We ran PBEsol on cubic BiRh₂ in Fm-3m and found that its D(E) averaged from about 0.4 eV below to about 0.4 eV above E_F is 0.487 states/eV per atom.

When tetragonal BiIn in P4/nmm is calculated with r2SCAN, the D(E) averaged from about 0.4 eV below to about 0.4 eV above E_F is 0.304 states/eV per atom.

We ran PBE+D3(BJ) on neutral v_Se (site 2 of 4) in hexagonal VMo₂WSe₈ in P-6m2 (calculated in a cell of 36 atoms) and found that its D(E) averaged from about 0.4 eV below to about 0.4 eV above E_F is 0.215 states/eV per atom, its spin polarization near the Fermi level is -3.26 %, its total magnetic moment per cell is 0.850 μB and its maximum spin magnetic moment on a single atom is 0.246 μB.

When a neutral N-on-C antisite in Nb3MoCN2 in I4mm (35-atom cell) is calculated with PBEsol, the D(E) averaged from about 0.4 eV below to about 0.4 eV above E_F is 0.492 states/eV per atom.

When α-ThSi2-type LaSi2 in I41/amd is calculated with r²SCAN+SOC, the D(E) averaged from about 0.4 eV below to about 0.4 eV above E_F is 0.433 states/eV per atom.

When P_Se in tetragonal Cu₃Se₂ in P-42₁m (12.5% P substitution) is calculated with PBEsol (remark: doubtful: the average over energy may be far from the value at the Fermi level itself, and can even change the other way), the D(E) averaged from about 0.4 eV below to about 0.4 eV above E_F is 0.533 states/eV per atom.

When rock-salt SnP in Fm-3m is calculated with AM05 (remark: doubtful), the D(E) averaged from about 0.4 eV below to about 0.4 eV above E_F is 0.332 states/eV per atom.

When cubic CuNi₂Te₄ in Fd-3m is calculated with LAK, the D(E) averaged from about 0.4 eV below to about 0.4 eV above E_F is 0.582 states/eV per atom.

When tetragonal Pd₂SrAs₂ in I4/mmm is calculated with TPSS, the D(E) averaged from about 0.4 eV below to about 0.4 eV above E_F is 0.418 states/eV per atom.

When monoclinic Re₄S₅Se₃ in Pm is calculated with BLYP, the D(E) averaged from about 0.4 eV below to about 0.4 eV above E_F is 0.300 states/eV per atom.

When As_O (next to 2 Rh and 1 Ru) in monoclinic RhRuO₄ in P2₁/c (6.25% As substitution) is calculated with PBE, the D(E) averaged from about 0.4 eV below to about 0.4 eV above E_F is 0.582 states/eV per atom.

When trigonal YCe₂O₃ in P-3m1 is calculated with r2SCAN (remark: doubtful), the D(E) averaged from about 0.4 eV below to about 0.4 eV above E_F is 1.116 states/eV per atom.

We ran PBEsol on neutral Ru_Pt in orthorhombic PtRu₂ in Immm (calculated in a cell of 27 atoms) and found that its D(E) averaged from about 0.4 eV below to about 0.4 eV above E_F is 0.916 states/eV per atom.

We ran PBE on monoclinic SiGe₅C₄ in Cm and found that its D(E) averaged from about 0.4 eV below to about 0.4 eV above E_F is 0.200 states/eV per atom.

When cubic TiZrHf₆N₈ in Fm-3m is calculated with WC, the D(E) averaged from about 0.4 eV below to about 0.4 eV above E_F is 0.330 states/eV per atom.

When monoclinic TaHf₂C₃ in C2/m is calculated with PBE, the D(E) averaged from about 0.4 eV below to about 0.4 eV above E_F is 0.221 states/eV per atom.

We ran PBE+D3(BJ) on Mg substituting for In (next to 1 P and 3 Sb) in In3PSb2 in P3m1 (1 in 12) (remark: doubtful: the cell isn't fully relaxed) and found that its D(E) averaged from about 0.4 eV below to about 0.4 eV above E_F is 0.151 states/eV per atom.

We ran LDA on P_Te (next to 3 Ge and 3 Sb) in trigonal Ge₂SbGaTe₅ in P3m1 (20% P substitution) and found that its D(E) averaged from about 0.4 eV below to about 0.4 eV above E_F is 0.377 states/eV per atom.

When Cu is calculated with r2SCAN, the D(E) averaged from about 0.4 eV below to about 0.4 eV above E_F is 0.311 states/eV per atom.

When monoclinic Ca₁₅Sr₂Ba in C2/m is calculated with r2SCAN, the D(E) averaged from about 0.4 eV below to about 0.4 eV above E_F is 1.113 states/eV per atom and the energy relative to the composition-weighted average of SrCa₅ and BaCa₅ in their C2/m forms is 0.204 meV per atom.

When neutral V_Al (13-fold site) in tetragonal Al₃Co in P4/mmm (calculated in a cell of 32 atoms) is calculated with WC, the D(E) averaged from about 0.4 eV below to about 0.4 eV above E_F is 0.511 states/eV per atom.

We ran r²SCAN+SOC on Al_Si in tetragonal WGeSi in I4mm (substituted fraction x = 1/9) and found that its D(E) averaged from about 0.4 eV below to about 0.4 eV above E_F is 0.185 states/eV per atom.

When Mn_Cr (site 3 of 3) in trigonal Cr₃Ti₃C₂N₄ in P3m1 (11.1% Mn substitution) is calculated with LDA (remark: doubtful), the D(E) averaged from about 0.4 eV below to about 0.4 eV above E_F is 0.658 states/eV per atom, the spin polarization near the Fermi level is 13.16 %, the total magnetic moment per cell is 7.272 μB and the maximum spin magnetic moment on a single atom is 1.775 μB.

We ran PBEsol on Au_Cu in hexagonal SnCu₃ in P6₃/mmc (substituted fraction x = 1/18) and found that its D(E) averaged from about 0.4 eV below to about 0.4 eV above E_F is 0.259 states/eV per atom.